First-principles data

Q: What does r2SCAN meta-GGA give for Sc on Hf's site in monoclinic HfO2 in P21/c (charge -1)?
A: The Sc–O distance to the 2 nearest O neighbors is 2.06 Å, the Sc–O stretching force constant for the 2 nearest O neighbors is 4.3 eV/Å², the 3rd shortest Sc–O interatomic distance is 2.16 Å, the Sc–O bond-stretching force constant k (3rd closest O atom) is 2.1 eV/Å², the interatomic distance r(Sc–O) to the 4th closest O atom is 2.18 Å and the Sc–O stretching force constant for the 4th nearest O atom is 1.8 eV/Å².

Q: What does ωB97M-V//PBE0-D3(BJ) give for gaseous Cr(PF3)6?
A: The electronic ground-state spin multiplicity is 1.